Simulation summary

rSCAN predicts that Al on the Si site (AlSi) in willemite-II silicon nitride (I-43d, #220) (16.7% Al doping) has a total magnetic moment per cell of 1 Bohr magnetons and a maximum local spin moment of 0.112 Bohr magnetons. vdW-DF-cx gives S1 Se1 W1 (P-3m1, #164) (remark: doubtful: it includes the strain energy of another functional's geometry) a formation energy from the elements of -0.8 eV atom⁻¹. PET-MAD-S 1.6 (machine-learned potential) gives Al1 Au3 Ga2 Te6 (Cm, #8) a Hill shear modulus of 14.66 GPa, a Hill Young's modulus E_H of 40.02 GPa, a highest Γ-point phonon frequency of the simulation cell of 320.1 1/cm, a formation energy referenced to the R3m phases of AuGaTe2 and AuAlTe2 of -1.408 meV per atom, a Hill-averaged Poisson ratio of 0.365 and a longitudinal wave velocity of the polycrystalline aggregate of 3.169 km/s. DFT (PBE) predicts that the (11-20) surface plane of Br1 Cl1 Cs2 (R-3m, #166) (t_film = 5.0 Å) (remark: doubtful: it includes the strain energy of another functional's geometry) has a specific surface energy of 0.1 J/m^2. DFT-LDA predicts that Ge2 Si2 Ti1 Zr1 (C2, #5) (remark: doubtful: it includes the strain energy of another functional's geometry) has a formation energy from the elements of -0.6 eV atom⁻¹. DFT (PBEsol) predicts that a neutral F interstitial defect (F_i) in α-tellurium dioxide (P4_12_12, #92) (Te-rich limit, 24-atom supercell) has an energy of formation of -0.2 eV. DFT (PBEsol) gives S on the Se site (SSe) in Cd2 Se1 Te1 (P3m1, #156) (1 out of 9) an a-axis lattice constant of 4.438 Å, a unit cell dimension c of 7.262 Å, an avg. dopant–NN distance (4 neighbors) of 2.577 Å and a change in cell volume per atom of -0.671 %. WC predicts that As1 Ga1 In5 P1 Sb4 (Cm, #8) has a mean atomic volume of 31 Å³ per atom. PBE+D3(BJ) predicts that a neutral Bi vacancy (next to 6 Se) in laitakarite (Bi4Se3) (R-3m) (28-atom cell, Se-rich) (remark: doubtful) has an energy of formation of 1.1 eV. DFT (PBE) predicts that the (110) surface plane of Al1 Cu1 (P4/mmm, #123) (t_film = 4.1 Å) has a near-Fermi-level density of states (DOS, window half-width ≈ 0.2 eV) of 0.410 states/eV per atom. RPBE predicts that the (0001) surface plane of A-type scandium oxide (t_film = 16.7 Å) has a theoretical E_gap of 3.7 eV. Experimentally, bulk Sc2O3 (cubic, Ia-3) has a band gap of 6.0 eV. PET-OMat-S (machine-learned potential) gives Ag3 In4 (Amm2, #38) a formation energy from the elements of 0.0 eV atom⁻¹. rev-vdW-DF2 gives a neutral Mo vacancy (site 2 of 3) in WMo3S4Te4 (Pm) (24-atom cell) a mean radial shift ⟨Δr⟩ of the defect's first neighbours (negative if inward) of -0.024 Å and a maximum atomic displacement in the host lattice of 0.508 Å. MS2 gives the (010) surface plane of Al1 Ga1 In1 P3 (Cm, #8) (t_film = 8.0 Å) an E_vac − E_VBM of 5.7 eV. DFT-LDA gives a (10-10) film of ZrN (about 8 Å thick, with C for the outermost N) a near-Fermi-level density of states (DOS, window half-width ≈ 0.2 eV) of 0.344 states/eV per atom. DFT (r2SCAN) gives the (11-20) surface plane of Al2 In1 Sb3 (P3m1, #156) (t_film = 6.7 Å) a specific surface energy of 0.6 J/m^2. DFT (PBEsol) gives a neutral As vacancy (site 2 of 2) in Ga5P3As2 (Cm) (30-atom cell) a mean radial shift ⟨Δr⟩ of the defect's first neighbours (negative if inward) of -0.302 Å and a maximum atomic displacement in the host lattice of 0.444 Å. DFT (PBEsol) gives B4 Nb1 Zr1 (Immm, #71) a mean interatomic distance between niobium and its 12 nearest neighbouring atoms of 2.471 Å. DFT (PBE) predicts that Ge1 N8 Si2 Sn1 Zn4 (P1, #1) has a density of 5.537 g cm⁻³, an avg. NN distance r_NN of 1.857 Å, an a-axis lattice constant of 5.232 Å, a unit-cell edge length b of 5.498 Å, a unit cell dimension c of 6.476 Å and a mean interatomic distance between germanium and its 4 nearest neighbouring atoms of 1.896 Å. LAK predicts that the (100) surface plane of Si3 Sn1 (C2/m, #12) (H-capped slab of thickness 13.2 Å) has an E_vac − E_CBM of 3.5 eV. optB88-vdW gives the (010) surface plane of Ge2 Ni1 Pd1 (Pmc2_1, #26) (t_film = 18.0 Å) an E_vac − E_F of 4.3 eV. PET-OMat-S+D3(BJ) (machine-learned potential) predicts that Mo1 S2 Se2 W1 (Pm, #6) has a mean atomic volume of 19 Å³ per atom. MACE-MPA-0 (machine-learned potential) predicts that Ga2 Nb1 O8 Ta1 (I-42d, #122) has a mean atomic volume of 13 Å³ per atom. HSE06@PBE gives the (10-11) surface plane of As2 Ca1 Zn2 (P-3m1, #164) (t_film = 9.7 Å) an E_vac − E_VBM of 5.1 eV. HSE06@PBE gives the (100) surface plane of Cd2 S2 Se1 Zn1 (Imm2, #44) (t_film = 8.1 Å) an E_vac − E_VBM of 6.6 eV. DFT (PBE) predicts that a neutral Y vacancy in LaYB4C4 (P4/m) (40-atom cell, from the pure elements) (remark: doubtful: it includes the strain energy of another functional's geometry) has an energy of formation of 3.3 eV. DFT (r2SCAN) gives the (111) surface of Fe (Fm-3m) (15.7 Å film) (remark: doubtful) a specific surface energy of 3.0 J/m^2. Experimentally, Fe (phase not stated) has a mean surface energy of 2.1 J/m² (generally measured just below melting point). SevenNet-l3i5 (machine-learned potential) predicts that Al1 Cu2 In1 O4 (C2/m, #12) (remark: without LO-TO splitting) has a top zone-centre optical mode of 699 1/cm. hybrid DFT (HSE06) predicts that marcasite-type ruthenium diarsenide has a theoretical E_gap of 1.0 eV. Measurements on it find an optical gap of 0.8 eV (300 K, direct, approximate). DFT (PBE) gives CoPd (R-3m) a mean atomic volume of 13 Å³ per atom. DFT-LDA gives potassium tetrachloroaurate (I4/mcm, #140) a Hill shear modulus of 2.86 GPa, a Hill Young's modulus E_H of 8.23 GPa, a c11 of 28.74 GPa, a c12 of 18.09 GPa and a c13 of 19.06 GPa. PBE+D3 gives Br on the I site (BrI) (8-fold site) in I2 Li4 Pb1 Se2 (P4/mmm, #123) (1 out of 8) a theoretical largest eigenvalue gap in the neighborhood of the Fermi level of 0.899 eV and a theoretical energy gap between occupied and unoccupied states of 0.899 eV.